Calculated properties

crystal & symmetry & functional & result \\
\hline
Mg2MnGa3 & Cmcm & DFT (r2SCAN) & mean Bader basin volume (Mg) 6.8 Å³; mean Bader basin volume (Mn) 17.2 Å³; mean Bader basin volume (Ga) 23.6 Å³ \\
ZnAu2F8 & P4/mcc & DFT (r2SCAN) & mean Bader basin volume (Zn) 8.5 Å³; mean Bader basin volume (Au) 17.2 Å³; mean Bader basin volume (F) 13.1 Å³ \\
Ti4SiBi2 & I4/mcm & DFT (r2SCAN) & mean Bader basin volume (Ti) 12.5 Å³; mean Bader basin volume (Si) 19.3 Å³; mean Bader basin volume (Bi) 33.5 Å³ \\
Ti4ZnSbN2 & P-6m2 & DFT (r2SCAN) & mean Bader basin volume (Ti) 10.0 Å³; mean Bader basin volume (Zn) 21.9 Å³; mean Bader basin volume (Sb) 24.3 Å³; mean Bader basin volume (N) 12.0 Å³ \\
La4PtAg3 & P4/mmm & DFT (r2SCAN) & mean Bader basin volume (La) 23.8 Å³; mean Bader basin volume (Pt) 29.7 Å³; mean Bader basin volume (Ag) 30.0 Å³ \\
SbTe2 & Cmce & r2SCAN+rVV10 & mean Bader basin volume (Sb) 25.0 Å³; mean Bader basin volume (Te) 34.7 Å³ \\
EuZn2Sn2 & P21/m & DFT (r2SCAN) & mean Bader basin volume (Eu) 22.4 Å³; mean Bader basin volume (Zn) 18.6 Å³; mean Bader basin volume (Sn) 29.1 Å³ \\
SrCrTeO6 & P312 & DFT (r2SCAN) & mean Bader basin volume (Sr) 17.7 Å³; mean Bader basin volume (Cr) 6.8 Å³; mean Bader basin volume (Te) 8.7 Å³; mean Bader basin volume (O) 14.9 Å³ \\
YAu2Zn2Ga & P-3m1 & DFT (r2SCAN) & mean Bader basin volume (Y) 15.0 Å³; mean Bader basin volume (Au) 24.8 Å³; mean Bader basin volume (Zn) 14.3 Å³; mean Bader basin volume (Ga) 16.6 Å³ \\
BaMoON2 & C2221 & DFT (r2SCAN) & mean Bader basin volume (Ba) 21.9 Å³; mean Bader basin volume (Mo) 9.8 Å³; mean Bader basin volume (O) 12.8 Å³; mean Bader basin volume (N) 13.6 Å³ \\
La4SbSe3 & Cmmm & r2SCAN+rVV10 & mean Bader basin volume (La) 23.8 Å³; mean Bader basin volume (Sb) 41.6 Å³; mean Bader basin volume (Se) 33.8 Å³ \\
Y5Te4Se & I4/mmm & r2SCAN+rVV10 & mean Bader basin volume (Y) 17.4 Å³; mean Bader basin volume (Te) 39.8 Å³; mean Bader basin volume (Se) 33.6 Å³ \\
Ba2PdUS5 & Cmc21 & r2SCAN+rVV10 & mean Bader basin volume (Ba) 25.6 Å³; mean Bader basin volume (Pd) 19.4 Å³; mean Bader basin volume (U) 19.0 Å³; mean Bader basin volume (S) 27.9 Å³ \\
Ag2PtF8 & C2/m & DFT (r2SCAN) & mean Bader basin volume (Ag) 15.6 Å³; mean Bader basin volume (Pt) 12.0 Å³; mean Bader basin volume (F) 13.5 Å³ \\
MoF5 & Pbcm & r2SCAN+U+rVV10 & mean Bader basin volume (Mo) 9.2 Å³; mean Bader basin volume (F) 14.9 Å³ \\
kröhnkite-type Na2Cd(SeO4)2·2H2O & - & DFT (r2SCAN) & mean Bader basin volume (Na) 8.8 Å³; mean Bader basin volume (Cd) 14.5 Å³; mean Bader basin volume (H) 1.6 Å³; mean Bader basin volume (Se) 8.4 Å³; mean Bader basin volume (O) 16.5 Å³ \\